Computed values

According to SevenNet-l3i5+D3(BJ) (machine-learned potential), the (100) surface of Rb2MgCl2I2 in I4/mmm (7.6 Å film) has a surface energy of 0.28 J m⁻².
At the r2SCAN meta-GGA level, the (010) surface of MgCu2O3 in Pmmn (18.7 Å film) (remark: doubtful: it includes the strain energy of another functional's geometry) shows a surface energy of 1.48 J m⁻².
At the PET-OMat-S (machine-learned potential) level, the (0001) surface of Mg<sub>3</sub>YZn<sub>3</sub> in P6<sub>3</sub>/m, #176 (film thickness 6.8 Å) shows a surface energy of 0.83 J m⁻².
At the r2SCAN meta-GGA level, the (11-20) surface of NaHS in R3m (6.6 Å film) shows a surface energy of 0.30 J m⁻².
According to WC, the (101) surface of Zr4TiZn in P4/mmm (12.0 Å film) (remark: doubtful: it includes the strain energy of another functional's geometry) has a surface energy of 2.09 J m⁻².
According to DFT (PBEsol), the (0001) surface of Rh2NiAl4 in R-3m (6.7 Å film) has a surface energy of 1.68 J m⁻².
At the MACE-MPA-0 (machine-learned potential) level, the (010) surface of YNbN2O in Pmc21 (12.3 Å film) shows a surface energy of 0.95 J m⁻².
At the HISS level, the (110) surface of Sc<sub>2</sub>RuCo in P4/mmm, #123 (film thickness 6.6 Å) (remark: doubtful: it includes the strain energy of another functional's geometry) shows a surface energy of 2.33 J m⁻².
According to DFT-LDA, the (10-10) surface of GaAl<sub>2</sub>C in P6<sub>3</sub>/mmc, #194 (film thickness 5.3 Å) (remark: doubtful: it includes the strain energy of another functional's geometry) has a surface energy of 1.48 J m⁻².
At the rev-vdW-DF2 level, the (100) surface of TiMo<sub>2</sub>Al<sub>2</sub> in P4/mbm, #127 (film thickness 10.1 Å) (remark: doubtful: it includes the strain energy of another functional's geometry) shows a surface energy of 2.79 J m⁻².
At the HSE06 hybrid DFT level, the (11-20) surface of Li<sub>2</sub>TiN<sub>2</sub> in P-3m1, #164 (film thickness 7.6 Å) shows a surface energy of 1.84 J m⁻².
At the SCAN+rVV10 level, the (101) surface of Cs<sub>2</sub>GeCl<sub>4</sub>Br<sub>2</sub> in I4/mmm, #139 (film thickness 11.9 Å) (remark: doubtful: it includes the strain energy of another functional's geometry) shows a surface energy of 0.14 J m⁻².
At the r2SCAN meta-GGA level, the (110) surface of MnRuNiAl in F-43m, #216 (film thickness 4.1 Å) shows a surface energy of 2.21 J m⁻².
At the DFT (PBEsol) level, the (110) surface of Sc4PS4 in I4/m (11.5 Å film) shows a surface energy of 1.12 J m⁻².
According to AM05, the (11-20) surface of Ga<sub>3</sub>AlPAs<sub>3</sub> in P3m1, #156 (film thickness 9.9 Å) (remark: doubtful: it includes the strain energy of another functional's geometry) has a surface energy of 0.62 J m⁻².
At the r2SCAN+D3(BJ)+SOC level, the (100) surface of NaSr3Sb2H in Immm (11.8 Å film) (remark: doubtful: it includes the strain energy of another functional's geometry) shows a surface energy of 1.05 J m⁻².